Task: estimate the PW91 result for ordered Sc<sub>0.8</sub>Al<sub>0.2</sub>N in R-3m (ε<sub>biax</sub> = +1% in the (0001) plane).
Answer: computed band gap 0.19 eV

Task: estimate the GGA-PBE result for hexagonal perovskite RbNiCl<sub>3</sub> (remark: without LO-TO splitting).
Answer: top optical phonon 268 cm-1

Q: What does DFT-LDA give for GeS<sub>2</sub> in I-42d (ε_[110] = +2%, uniaxial)?
A: The computed band gap is 2.40 eV.
Experimentally, unstrained GeS2 (amorphous) has an optical gap of 3.2 eV (298 K, approximate).

Q: What does PET-OMAD-S (machine-learned potential) give for MoAg in Cmmm (remark: without LO-TO splitting)?
A: The top optical phonon is 211 cm-1.

Task: estimate the GGA-PBEsol result for LiBiSn<sub>2</sub>O<sub>6</sub> in R3 (6 GPa).
Answer: volume 12.0 Å³/atom

Q: What does RPBE give for A15 V<sub>3</sub>Co (in the V<sub>3</sub>Rh lattice) (remark: doubtful)?
A: The density of states within about 0.2 eV of the Fermi level is 0.847 states/eV per atom.

Q: What does GGA-PBE give for BaScInSi2 in Cmmm?
A: The density is 4.652 g/cm³, the mean distance to the nearest neighbour is 2.788 Å, the lattice constant a is 10.98 Å, the lattice constant b is 12.05 Å, the lattice constant c is 3.812 Å and the mean distance from the Sc site to its 6 nearest neighbours is 2.840 Å.

Q: What does GGA-PBEsol give for MoSeO<sub>4</sub> in P2/m (7.5 GPa)?
A: The net moment is 0.00 μB/atom.

Q: What does GGA-PBE give for HfNbCN in R3m (+3% biaxial strain in the (0001) plane)?
A: The density of states within about 0.2 eV of the Fermi level is 0.347 states/eV per atom and the mean Fermi velocity is 6.529 10⁵ m/s.

Task: estimate the optB86b-vdW result for β-Ge<sub>3</sub>N<sub>4</sub> (remark: doubtful: it includes the strain energy of another functional's geometry).
Answer: energy relative to the I-43d structure -38.78 meV/atom

Q: What does PBE+U give for GdTi<sub>4</sub>Cu<sub>8</sub> in I4/mmm?
A: The energy of formation is -0.06 eV/atom.

Task: estimate the HSE06@PBE result for Li2TaNbO6 in R3 (+1.2% uniaxial strain along [0001]).
Answer: computed smallest direct gap 5.483 eV